{"compound": "stibnite Sb2S3", "space_group": "Pnma", "system": "As on Sb's site, on the 4c site with 5 S neighbours at a mean 2.70 Å", "method": "r²SCAN+rVV10", "Bader charge on As for defect charge state q = +2 [e]": 0.90, "Bader charge on As for defect charge state q = 0 [e]": 0.90, "Bader charge on As for defect charge state q = -2 [e]": 0.50}
{"compound": "CdTe", "system": "tellurium-site arsenic", "method": "r²SCAN+rVV10", "Bader charge on As for defect charge state q = -1 [e]": -0.75}